Calculated properties

M-phase (P21/c) ZrO2 (001) film with 6 layers of metal ions and vacuum on both sides, dopants in the surface cation layer: 1 Ti for Zr in a bare 2×1 cell of 54 Å² | LDA on r2SCAN+rVV10 geometries (remark: not checked against measurements) | solution energy E_sol referenced to rutile-phase TiO2 and monoclinic ZrO2: -0.560 eV per Ti | dopant-induced shift in the vacuum-level step ΔE_vac (dopant side minus far side): -0.09 eV
unsupported 6-cation-layer (111) slab cleaved from ferroelectric o-Hf0.5Zr0.5O2 (Pca21), polar axis c, Hf and Zr in alternate planes, with 1 × (OH⁻ added on the positive face and H⁺ added on the negative face), doped with 1 Ti for Hf per 45 Å² cell, dopants in the outermost cation layer at the polarization's positive face | r2SCAN+rVV10 (remark: not checked against measurements) | solution energy E_sol referenced to rutile-phase TiO2 and monoclinic HfO2: 0.005 eV per Ti